First-principles data

trigonal Sb2Te(0001) grown on rhombohedral GeTe(11-20) by r2SCAN+rVV10 -> shortest distance across 3.21 Å, interface dipole -0.17 eV
P-6m2 WC(11-20) on P21/c MoO2(100) by r2SCAN+rVV10 -> work of separation 3.11 J/m², shortest distance across 1.96 Å, contact potential 0.37 eV
Sb_Si at the graded SiO2/Si(001) interface, areal density 1.69 × 10¹⁴ cm⁻² by r²SCAN (remark: a nearly equal site gives another shift; energies inside the oxide are probably several eV too high; an idealized interface; this method failed its lab check) -> energy relative to the main interface site (in place of O, in the interior of SiO2) 0.93 eV
Sc(0001) deposited on scheelite-structured CaMoO4(001) by r2SCAN+rVV10 (remark: the interface didn't stay intact) -> spacing 0.61 Å
KNbO3/Pb0.5Sr0.5TiO3, coherently strained to (001)-oriented KTaO3 by a dielectric-dependent hybrid with spin–orbit coupling (remark: this method failed a lab check: barrier for electrons) -> electron barrier from the first layer into the second 0.585 eV
Cc Ga2Se3(010) on P42/mnm MgF2(100) by r2SCAN+rVV10 with HSE06 band edges -> valence offset (film less substrate) 5.87 eV, conduction offset (film less substrate) -1.70 eV
Sn(100) deposited on SnO2-terminated cubic perovskite-structured BaSnO3(001) by r2SCAN+rVV10 -> spacing 2.15 Å
Ge(001) with an YPd3 overlayer by r2SCAN with HSE06 band edges (remark: this method failed its lab check) -> electron barrier 0.62 eV, hole barrier 0.03 eV
AlW/Al2O3 by r²SCAN (remark: a learned potential made the glass) -> work function of the parted electrode 4.224 eV, unrelaxed work of separation 1.691 J/m²
crystalline WN/Al2O3, interfacial oxygen 2 nm⁻² by r²SCAN (remark: a learned potential made the glass) -> work function of the parted electrode 5.013 eV, unrelaxed work of separation 2.892 J/m²
Al0.6875In0.3125P/In0.5Al0.0625Ga0.4375P, coherently strained to (001)-oriented GaP0.625Sb0.375 by HSE06 with spin–orbit coupling -> electron barrier from the first layer into the second 0.169 eV, hole barrier from the first layer into the second -0.235 eV, computed first layer's gap 2.017 eV, computed second layer's gap 1.951 eV
orthorhombic TlF3(101) grown on cubic SrO(100) by r2SCAN+rVV10 -> work of separation 1.36 J/m², shortest distance across 2.15 Å, interface dipole 2.98 eV
1L-ZrS3 in contact with Pt(110) by r2SCAN+rVV10 (remark: the sheet didn't stay whole) -> unrelaxed work of separation 2.326 J/m², spacing 1.977 Å, work function of the contact 5.375 eV, change of vacuum level on adding the sheet -0.365 eV
Sn(100) deposited on FeSi-structured RhSi(110) by r2SCAN+rVV10 -> work of separation 1.52 J/m², work of adhesion (at most twice the metal's surface energy) 1.19 J/m², contact angle 0 degrees, spacing 1.82 Å
I4/mmm Hf3Te2(001) on Cmc21 K2Se3(010) by r2SCAN+rVV10 -> shortest distance across 3.62 Å, interface dipole 0.90 eV
monoclinic In2Ge2O7(010) contacted by tetragonal Ta2Ni(110) by r2SCAN+rVV10 with HSE06 band edges (remark: this method failed a lab check: a barrier's change between two metals on one substrate) -> electron barrier 0.01 eV, hole barrier 3.87 eV
I4/mmm Ca4Sb2O(001) on P21/c TaON(11-1) by r2SCAN+rVV10 with HSE06 band edges -> valence offset (film less substrate) 3.24 eV, conduction offset (film less substrate) 1.52 eV
W(110) on IrO2(100) (rutile structure) by r2SCAN+rVV10 -> spacing 1.49 Å
orthorhombic TlAgTe(101)/cubic PbSe(100) heterojunction by r2SCAN+rVV10 with HSE06 band edges -> valence offset (film less substrate) 0.03 eV
4H-SiC(000-1) with a RhSn2 overlayer by r2SCAN with HSE06 band edges (remark: this method failed its lab check) -> electron barrier 1.21 eV, hole barrier 1.93 eV
P63/mmc Re(0001) on P41212 SiO2(101) by r2SCAN+rVV10 -> shortest distance across 2.08 Å, interface dipole -2.00 eV
Sn(100) deposited on scheelite-structured BaWO4(001) by r2SCAN+rVV10 -> spacing 2.79 Å
P-4m2 CdZnTe2(100) [zincblende (110)] on Fd-3m La2Hf2O7(110) by r2SCAN+rVV10 -> work of separation 0.43 J/m², shortest distance across 1.93 Å, interface dipole 1.07 eV
Pb(001) deposited on Pb-terminated tetragonal perovskite-structured PbTiO3(100) by r2SCAN+rVV10 (remark: this method failed a lab check: a work of adhesion's change between two substrates) -> work of separation 0.37 J/m², work of adhesion (at most twice the metal's surface energy) 0.37 J/m², contact angle 102 degrees